amorphous SiO2 capacitor with TiN(001) electrodes and 1.7 excess O atoms per nm², Si atom (bonded to 3 O at 1.62 to 1.72 Å and 1 Si at 2.36 Å; 1.3 Å from the defect's centre; 3.5 Å into the amorphous SiO2 from the electrode's outer plane) at an O vacancy (3.8 Å into the amorphous SiO2 from the electrode's outer plane) in a stack by PBEsol ΔSCF on r²SCAN geometries (remark: atoms' shifts narrowly missed their lab check; one small model of the interface; the frozen core made Si's shifts 12% too large in test molecules) → core-level Si 2p binding-energy shift (relative to the same atom without the defect) -0.72 eV, initial-state part of the Si 2p shift (relative to the same atom without the defect) -0.10 eV, final-state (screening) part of the Si 2p shift (relative to the same atom without the defect) -0.62 eV
ordered Hf0.5Zr0.5O2 (Pc, No. 7), Hf-site Pt, polar orthorhombic phase, Hf and Zr in alternate (001) planes, charge 0, atom: O with 1 Pt at 2.00 Å and 2 Zr at 2.04 to 2.21 Å, 2.0 Å from the defect by r2SCAN → Bader charge of O (ground state) -1.12 e, change in the Bader charge of O (from the perfect crystal) 0.20 e
WSe2 (4 layers, AbA CaC AbA BcB polytype), sites lettered from the bottom, anions in capitals by rev-vdW-DF2 with spin-orbit coupling (remark: not checked against measurements) → mean electrostatic potential at layer 2's atoms minus layer 1's (from the bottom) 59.9 mV, mean electrostatic potential at layer 3's atoms minus layer 2's (from the bottom) -51.6 mV, mean electrostatic potential at layer 4's atoms minus layer 3's (from the bottom) -61.5 mV
the gas-phase dissociative ionization e⁻ + B(OiPr)2 → B(OiPr) + OiPr⁺ (rearranged) + 2 e⁻ by PBE0-D3(BJ)//ωB97X-D3(BJ) (remark: not checked against measurements) → thermochemical threshold energy at 0 K 9.45 eV
clean Mo(110) surface, C atom (bonded to 3 H and C; one of 4 alike) of intact adsorbed Si(OEt)4, coverage 0.89 per nm² by r²SCAN ΔSCF on r²SCAN+rVV10 geometries (remark: not checked against measurements; partly dissociated, with a bond stretched by over 18%) → initial-state part of the C 1s shift (relative to C bonded to 3 H and C in gaseous Si(OEt)4, after adding the adsorbate-free surface's work function) 1.43 eV
polar orthorhombic (Pca21) ZrO2 with Mg on 3.12% of the cation sites and compensating vacancies on 1.56% of the O sites, (001) film at +3% biaxial strain, one quasi-random Zr31MgO63 cell, lowest unconstrained path found for polarization reversal in 32 formula units by LDA (remark: not checked against measurements; the path passes a structure below both polar states; its saddle is one of uniform reversal) → switching barrier 11.5 meV per formula unit
ScGe2 (Cmcm, No. 63), r2SCAN structure, axes c < a < b by LAK + Boltzmann transport with a constant relaxation time (remark: the same calculation in r2SCAN missed its lab check on Hall coefficients for a constant mean free path; a component's sign depends on the scattering that is assumed; so anisotropic that a polycrystal's value can lie far from the mean) → ordinary weak-field Hall coefficient at 295 K (negative if electron-like) (field along a) 0.202 ×10⁻¹⁰ m³/C, ordinary weak-field Hall coefficient at 295 K (negative if electron-like) (field along b) -0.314 ×10⁻¹⁰ m³/C, ordinary weak-field Hall coefficient at 295 K (negative if electron-like) (field along c) 1.69 ×10⁻¹⁰ m³/C, ordinary weak-field Hall coefficient at 295 K (negative if electron-like) (averaged over directions) 0.525 ×10⁻¹⁰ m³/C
gaseous V(NEtMe)2, name: bis(ethylmethylamido)vanadium by PBE0-D3(BJ)//ωB97X-D3(BJ) (remark: not checked against measurements) → vertical ionization energy 6.34 eV, adiabatic ionization energy 5.63 eV, adiabatic electron affinity 0.38 eV, anion vertical detachment energy 0.65 eV